Relaxed structures from a DFT study of GaMe3 adsorbed on bare ZrN(100)

They can include metastable forms and reference structures, such as a clean host or a free molecule. Learned potentials proposed many of the starting structures, and made any amorphous part.

A slab (C3GaH9N52Zr52), relaxed in r2SCAN+rVV10 with the first 52 atoms held:
117
Lattice="11.6696 0 0 0 11.6696 0 0 0 28" pbc="T T F"
N 0 0 5
Zr 2.244 0.449 5
N 4.488 0.898 5
Zr 6.732 1.347 5
N 8.977 1.795 5
Zr 11.221 2.244 5
N 1.795 2.693 5
Zr 4.04 3.142 5
N 6.284 3.591 5
Zr 8.528 4.04 5
N 10.772 4.488 5
Zr 1.347 4.937 5
N 3.591 5.386 5
Zr 5.835 5.835 5
N 8.079 6.284 5
Zr 10.323 6.732 5
N 0.898 7.181 5
Zr 3.142 7.63 5
N 5.386 8.079 5
Zr 7.63 8.528 5
N 9.874 8.977 5
Zr 0.449 9.425 5
N 2.693 9.874 5
Zr 4.937 10.323 5
N 7.181 10.772 5
Zr 9.425 11.221 5
Zr 0 0 7.289
N 2.244 0.449 7.289
Zr 4.488 0.898 7.289
N 6.732 1.347 7.289
Zr 8.977 1.795 7.289
N 11.221 2.244 7.289
Zr 1.795 2.693 7.289
N 4.04 3.142 7.289
Zr 6.284 3.591 7.289
N 8.528 4.04 7.289
Zr 10.772 4.488 7.289
N 1.347 4.937 7.289
Zr 3.591 5.386 7.289
N 5.835 5.835 7.289
Zr 8.079 6.284 7.289
N 10.323 6.732 7.289
Zr 0.898 7.181 7.289
N 3.142 7.63 7.289
Zr 5.386 8.079 7.289
N 7.63 8.528 7.289
Zr 9.874 8.977 7.289
N 0.449 9.425 7.289
Zr 2.693 9.874 7.289
N 4.937 10.323 7.289
Zr 7.181 10.772 7.289
N 9.425 11.221 7.289
N 11.668 0.001 9.605
Zr 2.246 0.453 9.576
N 4.491 0.893 9.61
Zr 6.733 1.34 9.584
N 8.977 1.798 9.608
Zr 11.225 2.245 9.577
N 1.797 2.694 9.606
Zr 4.038 3.142 9.575
N 6.284 3.593 9.609
Zr 8.527 4.051 9.582
N 10.772 4.49 9.606
Zr 1.347 4.935 9.576
N 3.595 5.387 9.608
Zr 5.842 5.848 9.592
N 8.077 6.283 9.606
Zr 10.311 6.731 9.583
N 0.897 7.181 9.611
Zr 3.153 7.631 9.58
N 5.384 8.081 9.604
Zr 7.623 8.518 9.611
N 9.872 8.973 9.606
Zr 0.444 9.426 9.583
N 2.693 9.874 9.606
Zr 4.944 10.315 9.585
N 7.182 10.768 9.608
Zr 9.423 11.216 9.577
Zr 0 0.006 11.77
Zr 4.486 0.896 11.773
Zr 8.98 1.803 11.771
Zr 1.798 2.693 11.773
Zr 6.279 3.58 11.773
Zr 10.781 4.489 11.771
Zr 3.59 5.377 11.77
Zr 8.092 6.234 11.818
Zr 0.904 7.18 11.772
Zr 5.33 8.073 11.819
Zr 9.921 8.992 11.773
Zr 2.681 9.88 11.771
Zr 7.186 10.819 11.782
N 2.244 0.455 11.912
N 6.734 1.349 11.928
N 11.227 2.246 11.912
N 4.035 3.14 11.914
N 8.534 4.033 11.914
N 1.347 4.932 11.913
N 5.828 5.822 11.901
N 10.335 6.732 11.895
N 3.132 7.628 11.908
N 0.451 9.431 11.925
N 4.93 10.333 11.895
N 9.434 11.229 11.889
N 7.63 8.529 11.967
Ga 7.432 8.302 13.989
H 8.05 5.576 14.14
H 4.683 7.672 14.102
C 5.472 8.301 14.543
H 7.906 10.854 14.514
C 8.293 6.559 14.575
H 9.38 6.632 14.642
H 5.077 9.313 14.643
H 9.407 9.951 14.612
C 8.332 9.885 14.808
H 7.901 6.478 15.593
H 5.58 7.885 15.55
H 8.204 9.814 15.893

A slab (C3GaH9N52Zr52), relaxed in rev-vdW-DF2 with the first 52 atoms held:
117
Lattice="11.6754 0 0 0 11.6754 0 0 0 28.014" pbc="T T F"
N 0 0 5.003
Zr 2.245 0.449 5.003
N 4.49 0.898 5.003
Zr 6.735 1.348 5.003
N 8.982 1.796 5.003
Zr 11.227 2.245 5.003
N 1.796 2.694 5.003
Zr 4.042 3.144 5.003
N 6.287 3.593 5.003
Zr 8.532 4.042 5.003
N 10.777 4.49 5.003
Zr 1.348 4.939 5.003
N 3.593 5.389 5.003
Zr 5.838 5.838 5.003
N 8.083 6.287 5.003
Zr 10.328 6.735 5.003
N 0.898 7.185 5.003
Zr 3.144 7.634 5.003
N 5.389 8.083 5.003
Zr 7.634 8.532 5.003
N 9.879 8.982 5.003
Zr 0.449 9.43 5.003
N 2.694 9.879 5.003
Zr 4.939 10.328 5.003
N 7.185 10.777 5.003
Zr 9.43 11.227 5.003
Zr 0 0 7.293
N 2.245 0.449 7.293
Zr 4.49 0.898 7.293
N 6.735 1.348 7.293
Zr 8.982 1.796 7.293
N 11.227 2.245 7.293
Zr 1.796 2.694 7.293
N 4.042 3.144 7.293
Zr 6.287 3.593 7.293
N 8.532 4.042 7.293
Zr 10.777 4.49 7.293
N 1.348 4.939 7.293
Zr 3.593 5.389 7.293
N 5.838 5.838 7.293
Zr 8.083 6.287 7.293
N 10.328 6.735 7.293
Zr 0.898 7.185 7.293
N 3.144 7.634 7.293
Zr 5.389 8.083 7.293
N 7.634 8.532 7.293
Zr 9.879 8.982 7.293
N 0.449 9.43 7.293
Zr 2.694 9.879 7.293
N 4.939 10.328 7.293
Zr 7.185 10.777 7.293
N 9.43 11.227 7.293
N -0.001 0 9.612
Zr 2.245 0.452 9.579
N 4.49 0.896 9.612
Zr 6.735 1.345 9.582
N 8.981 1.796 9.616
Zr 11.229 2.245 9.578
N 1.796 2.696 9.612
Zr 4.038 3.146 9.578
N 6.287 3.593 9.613
Zr 8.531 4.051 9.579
N 10.777 4.494 9.613
Zr 1.347 4.939 9.578
N 3.597 5.391 9.617
Zr 5.846 5.845 9.589
N 8.082 6.283 9.604
Zr 10.316 6.742 9.594
N 0.897 7.185 9.617
Zr 3.15 7.635 9.586
N 5.391 8.083 9.613
Zr 7.641 8.522 9.613
N 9.88 8.979 9.611
Zr 0.439 9.429 9.586
N 2.691 9.879 9.614
Zr 4.943 10.324 9.58
N 7.187 10.775 9.608
Zr 9.432 11.215 9.584
Zr -0.001 0.008 11.778
Zr 4.485 0.899 11.777
Zr 8.984 1.801 11.778
Zr 1.797 2.696 11.78
Zr 6.282 3.582 11.777
Zr 10.789 4.489 11.776
Zr 3.594 5.386 11.782
Zr 8.093 6.233 11.822
Zr 0.906 7.182 11.782
Zr 5.346 8.089 11.796
Zr 9.919 8.994 11.817
Zr 2.687 9.884 11.779
Zr 7.173 10.822 11.771
N 2.244 0.455 11.913
N 6.732 1.35 11.921
N 11.232 2.246 11.913
N 4.037 3.144 11.913
N 8.536 4.03 11.902
N 1.349 4.936 11.914
N 5.83 5.83 11.9
N 10.341 6.73 11.905
N 3.141 7.636 11.927
N 0.452 9.437 11.92
N 4.934 10.338 11.893
N 9.43 11.237 11.898
N 7.631 8.533 11.967
Ga 7.791 8.268 14.024
H 8.579 5.517 14.066
H 10.456 9.018 14.204
H 5.143 8.437 14.41
C 7.931 6.282 14.539
C 9.463 9.245 14.647
H 6.933 5.842 14.682
H 5.894 10.019 14.697
H 9.347 10.338 14.67
C 6.056 8.935 14.797
H 8.39 6.414 15.533
H 9.568 8.891 15.686
H 6.077 8.691 15.872

A slab (C3GaH9N52Zr52), relaxed in vdW-DF2 with the first 52 atoms held:
117
Lattice="11.9497 0 0 0 11.9497 0 0 0 28.672" pbc="T T F"
N 0 0 5.12
Zr 2.298 0.46 5.12
N 4.596 0.92 5.12
Zr 6.894 1.379 5.12
N 9.192 1.838 5.12
Zr 11.49 2.298 5.12
N 1.838 2.758 5.12
Zr 4.137 3.217 5.12
N 6.435 3.677 5.12
Zr 8.733 4.137 5.12
N 11.03 4.596 5.12
Zr 1.379 5.056 5.12
N 3.677 5.515 5.12
Zr 5.975 5.975 5.12
N 8.273 6.435 5.12
Zr 10.571 6.894 5.12
N 0.92 7.353 5.12
Zr 3.217 7.813 5.12
N 5.515 8.273 5.12
Zr 7.813 8.733 5.12
N 10.111 9.192 5.12
Zr 0.46 9.651 5.12
N 2.758 10.111 5.12
Zr 5.056 10.571 5.12
N 7.353 11.03 5.12
Zr 9.651 11.49 5.12
Zr 0 0 7.464
N 2.298 0.46 7.464
Zr 4.596 0.92 7.464
N 6.894 1.379 7.464
Zr 9.192 1.838 7.464
N 11.49 2.298 7.464
Zr 1.838 2.758 7.464
N 4.137 3.217 7.464
Zr 6.435 3.677 7.464
N 8.733 4.137 7.464
Zr 11.03 4.596 7.464
N 1.379 5.056 7.464
Zr 3.677 5.515 7.464
N 5.975 5.975 7.464
Zr 8.273 6.435 7.464
N 10.571 6.894 7.464
Zr 0.92 7.353 7.464
N 3.217 7.813 7.464
Zr 5.515 8.273 7.464
N 7.813 8.733 7.464
Zr 10.111 9.192 7.464
N 0.46 9.651 7.464
Zr 2.758 10.111 7.464
N 5.056 10.571 7.464
Zr 7.353 11.03 7.464
N 9.651 11.49 7.464
Zr 2.297 0.464 9.807
Zr 6.894 1.371 9.816
Zr 11.492 2.298 9.807
Zr 4.132 3.218 9.807
Zr 8.731 4.147 9.816
Zr 1.377 5.051 9.806
Zr 5.983 5.979 9.813
N 8.273 6.434 9.848
Zr 10.559 6.903 9.824
Zr 3.221 7.811 9.81
N 5.517 8.274 9.847
N 10.116 9.192 9.843
Zr 0.447 9.65 9.81
Zr 5.064 10.572 9.81
N 7.357 11.031 9.849
Zr 9.648 11.477 9.821
N 11.947 0 9.856
N 4.595 0.918 9.854
N 9.192 1.838 9.862
N 1.837 2.758 9.856
N 6.434 3.674 9.855
N 11.028 4.6 9.86
N 3.68 5.515 9.857
N 0.918 7.353 9.855
Zr 7.826 8.733 9.857
N 2.755 10.111 9.86
Zr 0 0.013 12.068
Zr 4.585 0.918 12.069
Zr 9.195 1.849 12.074
Zr 1.836 2.76 12.075
Zr 6.429 3.663 12.07
Zr 11.037 4.598 12.073
Zr 3.679 5.508 12.071
Zr 8.268 6.385 12.092
Zr 0.937 7.344 12.067
Zr 5.465 8.268 12.058
Zr 10.168 9.198 12.108
Zr 2.748 10.115 12.07
Zr 7.335 11.075 12.082
N 2.296 0.465 12.178
N 6.886 1.379 12.193
N 11.494 2.299 12.181
N 4.129 3.215 12.178
N 8.731 4.133 12.191
N 1.38 5.05 12.18
N 5.966 5.968 12.167
N 10.582 6.886 12.172
N 3.217 7.811 12.188
N 0.467 9.656 12.17
N 5.045 10.573 12.164
N 9.656 11.501 12.169
N 7.811 8.733 12.294
Ga 8.114 8.756 14.461
H 10.977 8.957 14.463
H 8.32 6.021 14.635
H 7.014 11.214 14.738
C 10.068 9.329 14.953
H 6.703 6.57 15.108
C 7.76 6.838 15.118
H 5.813 9.972 15.119
H 10.148 10.414 15.052
C 6.875 10.218 15.188
H 10.115 8.893 15.956
H 8.109 6.83 16.155
H 7.134 10.341 16.245
